formula & case & method & remark & ¹⁷O C_Q [MHz] \\
\hline
InGaZnO4 quenched into the amorphous state at 270 K ps⁻¹ & O atom (bonded to 1 In, 1 Ga and 1 Zn; 2.39 Å from the defect) at interstitial H (charge -1; as H on metal; nearest metals Ga at 1.7 Å, Ga at 1.8 Å, Ga at 2.5 Å, In at 2.8 Å and Ga at 3.2 Å) & HSE06 on r2SCAN geometries & such values missed their lab check; a learned potential made the glass; usually not the lowest form at this charge; includes a lasting rearrangement of the glass & 4.67 \\